When S_O (2-fold site) in Al2SrGe2O8 [P-3] (substitution level 1/24) is calculated with PBEsol, the substitutional energy is 3.57 eV.
When Ga_Sn (site 2 of 8) in Sn8Ge3Si5 [Pm] (substitution level 1/16) is calculated with PBEsol, the substitutional energy is -0.24 eV.
We ran r2SCAN on P_Cd in SnCdCu2Te4 [I-42m] (substitution level 1/4) and found that its substitutional energy is 2.83 eV.
We ran r2SCAN on Al_Ni (site 1 of 3) in parkerite-type Bi2Ni3Se2 (substitution level 1/12) and found that its substitutional energy is 0.51 eV.
When P_O (next to 2 Ca and 4 Sr) in CaSr3O4 [Cmmm] (substitution level 1/16) is calculated with r2SCAN, the substitutional energy is 6.38 eV.
We ran r²SCAN-L on Al_Hg in HgSbTeI [Cm] (substitution level 1/6) (remark: doubtful: it includes the strain energy of another functional's geometry) and found that its substitutional energy is 0.12 eV.
When Ge substituting for Pt in Pt2CuAl [P4/mmm] (1 in 16) is calculated with HSE06, the substitutional energy is 2.12 eV.
We ran PET-OMat-S+D3(BJ) (machine-learned potential) on Sn substituting for In (site 2 of 4) in In7AsSb6 [I-4m2] (1 in 14) and found that its substitutional energy is 0.41 eV.
We ran r²SCAN+rVV10 on Cu substituting for Ni in Ni2GaO4 [I41/amd] (1 in 8) (remark: doubtful: it includes the strain energy of another functional's geometry) and found that its substitutional energy is 1.14 eV.
When O_S (site 5 of 6) in Zn2CdMg3S6 [R3m] (substitution level 1/18) is calculated with SevenNet-l3i5 (machine-learned potential), the substitutional energy is -0.94 eV.
We ran MS-PBEl on Pd_Si in B20 nickel monosilicide (substitution level 1/16) (remark: doubtful: it includes the strain energy of another functional's geometry) and found that its substitutional energy is -1.63 eV.
We ran PET-OMat-S (machine-learned potential) on Se_S in RuPS [P2_1/c] (substitution level 1/12) and found that its substitutional energy is 0.52 eV.
We ran HSE06+D3(BJ) on Si_Sb in stibioclaudetite (SbAsO3) (substitution level 1/8) and found that its substitutional energy is -0.92 eV.
When Tl_Al in AlCo2Si2 [P-3m1] (substitution level 1/6) is calculated with r²SCAN+SOC, the substitutional energy is 3.57 eV.
When Cd substituting for Al (6-fold site) in CaY2Cu2Al7 [R-3m] (1 in 28) is calculated with TM (remark: doubtful: it includes the strain energy of another functional's geometry), the substitutional energy is 0.59 eV.
We ran HSE06 on Pt_Pd (12-fold site) in Pd3SrSi [C2/m] (substitution level 1/18) and found that its substitutional energy is -0.23 eV.
We ran PET-OMat-S (machine-learned potential) on Te_S (next to 3 Pt) in Pt3Sn2S2Se8 [P3m1] (substitution level 1/6) (remark: doubtful: it includes the strain energy of another functional's geometry) and found that its substitutional energy is -0.20 eV.
When Hg substituting for Ga in YPd8Ga4 [C2/m] (1 in 8) is calculated with vdW-DF-C09 (remark: doubtful: it includes the strain energy of another functional's geometry), the substitutional energy is 1.06 eV.
When S_As (site 1 of 4) in AlGa2BAs4 [Cm] (substitution level 1/36) is calculated with LDA (remark: doubtful: it includes the strain energy of another functional's geometry), the substitutional energy is -0.42 eV.
When P_N (next to 1 Al, 2 Ga and 1 In) in Al2Ga5InN8 [C222] (substitution level 1/16) is calculated with OFR2 (remark: doubtful: it includes the strain energy of another functional's geometry), the substitutional energy is 2.43 eV.
When Fe_Cu (next to 7 Cu, 2 Ni and 3 Zn) in Zn4Cu7Ni [P-1] (substitution level 1/14) is calculated with PBEsol, the substitutional energy is 0.54 eV.
When Sb_Ta in MoTaN [P4/nmm] (substitution level 1/8) is calculated with LDA (remark: doubtful: it includes the strain energy of another functional's geometry), the substitutional energy is 5.33 eV.
When Sb_Te in TlScTe2 [R-3m] (substitution level 1/14) is calculated with BEEF-vdW (remark: doubtful: it includes the strain energy of another functional's geometry), the substitutional energy is 1.45 eV.
When Bi_Se in 2H-niobium diselenide [P6_3/mmc] (substitution level 1/36) is calculated with HSE06+D3(BJ) (remark: doubtful: the cells may differ in a second way, such as a distortion that only some of them made, so their differences needn't come from the stated change), the substitutional energy is 1.23 eV.
When Mg_Ni in ilmenite-type nickel(II) titanate (substitution level 1/8) is calculated with PBEsol (remark: not the ground state), the substitutional energy is -4.56 eV.
When Zn_Li in VLi2F6 [P4_2/mnm] (substitution level 1/8) is calculated with WC (remark: doubtful: it includes the strain energy of another functional's geometry), the substitutional energy is 2.04 eV.
We ran BEEF-vdW on Cu substituting for Pd in ZrPdIn5 [P4/mmm] (1 in 4) and found that its substitutional energy is 1.36 eV.
When Si_Ge in Ga2Na2GeS6 [Fdd2] (substitution level 1/4) is calculated with MACE-MPA-0+D3(BJ) (machine-learned potential), the substitutional energy is -1.03 eV.
We ran r2SCAN on Mo_Zr (8-fold site) in Zr5Ge4 [P6_3/mcm] (substitution level 1/20) (remark: doubtful) and found that its substitutional energy is 1.05 eV.
We ran LAK on Sn_Ge (next to 4 Si) in SiGe [Imm2] (substitution level 1/16) and found that its substitutional energy is 0.56 eV.
We ran WC on Hf_Zr in Al2GaZr [P4/mmm] (substitution level 1/8) (remark: doubtful: it includes the strain energy of another functional's geometry) and found that its substitutional energy is 0.39 eV.
When Cl substituting for Se (next to 1 Ag and 3 Pt) in Pt2AgSe4 [P2/m] (1 in 16) is calculated with r2SCAN, the substitutional energy is 0.57 eV.